Simulation summary

LiFeAl2O6 (space group C2/m), (010) surface, 12.6 Å film by PBEsol (remark: not the ground state) → highest spin magnetic moment among all atomic sites 2.309 μB
MgCu2O4 (space group Imma, #74) by HISS → highest spin magnetic moment among all atomic sites 0.831 μB
RuGaF6 (space group R-3, #148) by r²SCAN+rVV10 → highest spin magnetic moment among all atomic sites 0.731 μB
Li2NiO2 (space group P-3m1, #164), (0001) face, 9.9-Å-thick slab by LDA+U+SOC → highest spin magnetic moment among all atomic sites 1.673 μB, maximum on-site orbital magnetic moment (absolute value) 0.213 μB